DFT results

## NbWB2 [Amm2]
PBEsol results
E_form: -0.7 eV atom⁻¹

## intermetallic NiPtPd8Bi2 [C2/m, monoclinic], at p = 3 GPa
HSE06 results
electronic DOS in a window of about ±0.4 eV centered on the Fermi energy: 0.498 states/eV per atom

## HfZrTa2Si2 [Fmm2]
PET-MAD-S 1.6 (machine-learned potential) results
remark: without LO-TO splitting
top zone-centre optical mode: 375 cm^-1

## intermetallic RhNi2Al3 [P-3m1, trigonal]
r2SCAN results
cell volume per atom: 12 Å^3/atom

## Hf4VS6Se4 [P3m1], on the lattice of Hf4ZrS6Se4
rVV10 results
net spin moment: 0.1 μB per atom

## Al3P2As [Pmn2_1, orthorhombic]
PBEsol results
B_0: 82 GPa

## Sr2La2O2S3 [C2/m, monoclinic]
vdW-DF results
cell volume per atom: 27 Å^3/atom

## Sc2InYN4 [R-3m]
PBEsol results
direction-averaged hole mass m_h (harmonic mean): 0.402 m_e
Hill shear modulus: 119.8 GPa
polycrystalline Young's modulus (Hill): 297.5 GPa
single-crystal elastic constant C11: 371.9 GPa
single-crystal elastic constant C12: 109.5 GPa